Simulation summary

Compound & Symmetry & Case & Theory & Average DOS within approximately ±0.2 eV of the Fermi level [states/eV per atom] \\
\hline
CuInSn & R$\bar{3}$m & - & DFT (PBEsol) & 0.379 \\
CoNiCuAl2 & P3m1 & at 6 GPa & HLE17 & 0.509 \\